Calculated properties

1. Sr<sub>2</sub>Ag<sub>4</sub>SbAs<sub>3</sub> [C222], Ge atom occupying an As lattice site (Ge<sub>As</sub>) (8-fold site), 1 out of 9: hybrid DFT (HSE06) DOS within ~0.4 eV of E<sub>F</sub> 0.212 states/eV per atom
2. ZrFeNi<sub>4</sub> [F-43m]: DFT (PBEsol) DOS within ~0.4 eV of E<sub>F</sub> 1.144 states/eV per atom, degree of spin polarisation around E<sub>F</sub> -58.41 %, max. atomic spin moment m<sub>s</sub> 2.765 μ_B
3. In<sub>3</sub>B<sub>2</sub>P<sub>2</sub>As<sub>3</sub> [Cm], Sb atom occupying a P lattice site (Sb<sub>P</sub>) (3-fold site), 1 out of 6: DFT (PBEsol) (remark: doubtful: it relaxed to a cell whose proportions differ from the given one's by over 8%) DOS within ~0.4 eV of E<sub>F</sub> 0.073 states/eV per atom
4. La<sub>2</sub>Zn<sub>2</sub>Al<sub>3</sub> [P2<sub>1</sub>/m]: DFT-LDA DOS within ~0.4 eV of E<sub>F</sub> 0.623 states/eV per atom
5. MoPt<sub>12</sub>In<sub>3</sub> [P4/mmm], neutral Pt vacancy defect (Vac<sub>Pt</sub>) (site 2 of 5), periodic cell with 32 atoms: hybrid DFT (HSE06) DOS within ~0.4 eV of E<sub>F</sub> 0.471 states/eV per atom
6. Ca<sub>4</sub>RhPd<sub>3</sub> [P4/mmm], neutral Rh vacancy defect (Vac<sub>Rh</sub>), periodic cell with 32 atoms: DFT (PBEsol) DOS within ~0.4 eV of E<sub>F</sub> 0.388 states/eV per atom
7. Sc<sub>3</sub>SiC [Pm-3m], Al atom occupying a Si lattice site (Al<sub>Si</sub>), 1 out of 7: DFT-LDA DOS within ~0.4 eV of E<sub>F</sub> 0.417 states/eV per atom
8. Si<sub>4</sub>C<sub>3</sub>Ge [Amm2], P atom occupying a Ge lattice site (P<sub>Ge</sub>), 1 out of 4: DFT (r2SCAN) DOS within ~0.4 eV of E<sub>F</sub> 0.084 states/eV per atom
9. Mg<sub>3</sub>Y<sub>3</sub>Pt<sub>2</sub>Cu [P31m], neutral Mg on the Y site (Mg<sub>Y</sub>), periodic cell with 27 atoms: hybrid DFT (HSE06) DOS within ~0.4 eV of E<sub>F</sub> 0.544 states/eV per atom
10. Y<sub>3</sub>Pd<sub>2</sub>Cu [P-3m1]: DFT (r2SCAN) DOS within ~0.4 eV of E<sub>F</sub> 0.625 states/eV per atom
11. Ta7Mo [R-3m], neutral Ta vacancy (next to 14 Ta), 32-atom cell: hybrid DFT (HSE06) DOS within ~0.4 eV of E<sub>F</sub> 0.904 states/eV per atom
12. HfWSi [Pnma], Al atom occupying a W lattice site (Al<sub>W</sub>), 1 out of 8: hybrid DFT (HSE06) DOS within ~0.4 eV of E<sub>F</sub> 0.303 states/eV per atom